DFT results

Within r²SCAN with a full core hole, the mean spectrum of 8 random O atoms in non-crystalline In–Ga–Zn oxide with [In]:[Ga]:[Zn] = 2:1:1 (defect-free, melt-quenched sample 1, broadened by 1 eV, energy scale aligned to the experimental peak of ZnO) (remark: such values missed their lab check; a learned potential made the glass) is found to have an O K-edge XANES onset energy at σ = 0.25 Mb of 531.69 eV, a spectral centroid Ec of the oxygen K-edge absorption in the range 528 to 548 eV of 538.36 eV, a location of the 1st of 2 maxima in the O K-edge absorption cross-section of 534.3 eV and an energy position of oxygen K-edge XANES peak 2 of 2 of 537.9 eV. Within a mean-field microkinetic model on r²SCAN+rVV10//rev-vdW-DF2 (worse than guessing on published processes), RhSi thermal ALD with sequential [RhCl(CO)2]2 and SiH2Cl2 pulses on Si-terminated RhSi(011) (MnP-type cell with b < a < c) (doses: 10 Pa for 2 s then 100 Pa for 10 s, with 5 s purges) (remark: this model missed its lab check; growth from the precursor alone may be false; the model has no sink for the precursor's carbon, so any that stays limits growth; some by-products' volatility is assumed; saturation is unsure, as dense layers rebuild the surface; no growth of RhSi; that may be false, as this functional puts deposition too far uphill; not yet steady) is found to have a net growth per cycle of rhodium at a deposition temperature of 100 °C of 0.0096 atoms/nm² and a net growth per cycle of silicon at a deposition temperature of 100 °C of 0.0069 atoms/nm². Within transition-state theory on rev-vdW-DF2//r²SCAN+rVV10, tricarbonyl(trimethylenemethane)ruthenium adsorbed on a full inhibitor layer of acetic acid (bound by AcOH + OH* → C2H3O2* + H2O; 3.9 per nm²) on amorphous Ta2O5 with 4.7 OH per 100 Å² of surface (at a gas pressure of 10 Pa, in a 1.27 nm² simulation cell) (remark: not checked against measurements; one patch of a glass that a learned potential made; the slab has a lower form; with estimated vibrations) is found to have a log10 θ_mol,eq (fractional, non-reactive) at 250 °C of -8.2. Within RPBE//r²SCAN+rVV10, the etch step (*Ge)GeF3 + HF(g) → *GeH + GeF4(g) (HF breaking the last Ge-Ge back bond; once the site has reacted with 2 F2) on F-terminated Ge(100)-(2×1) (one F per dimer atom) (cell area 1.28 nm²) (remark: not checked against measurements) is found to have an E_ads = E(surface + reactant) − E(surface) − E(reactant) of -0.16 eV. Within r²SCAN+rVV10, silver cluster (n = 6) on a monolayer MoS2 support (most stable flat-lying geometry) (remark: the flat form isn't level) is found to have a min. d(Ag–Ag), intracluster of 2.67 Å, a nearest-neighbour distance to surface S of 2.52 Å, a Q_Bader of the cluster of 0.43 e, a cluster-projected net spin moment, Hirshfeld scheme of 0.0 μB and an adhesion energy relative to the free cluster frozen in its supported geometry (positive = bound) of 2.36 eV. Within r²SCAN+rVV10 on r²SCAN geometries, the recoil ejection of Br from the surface of HBr/Si(100) at a coverage of 3.4 HBr per nm² (starting from the clean p(2×2) buckled-dimer surface) (T = 0 K, cell area A = 1.18 nm², outward recoil ⊥ surface, outermost Br bound to 1 surface Si) (remark: the same calculation in r2SCAN missed its lab check on differences between elements' cohesive energies) is found to have an energy to remove a neutral Br atom to infinity without relaxation of 3.78 eV. Within RPBE//rev-vdW-DF2, PH3 adsorbed on the Rh(111) surface (remark: the same calculation in rev-vdW-DF2 missed its lab check) is found to have a surface binding energy of the adsorbate, Eb (negative if bound) of -1.14 eV. Within a collision-limit estimate on ωB97M(2)//PBE0-D3(BJ), the gas-phase reaction [LiI]2 → 2 LiI (remark: not checked against measurements) is found to have a log10 k∞ (s⁻¹), upper bound, 200 °C of -4.1, a log10 k∞ (s⁻¹), upper bound, 300 °C of -0.6 and a log10 k∞ (s⁻¹), upper bound, 400 °C of 1.8.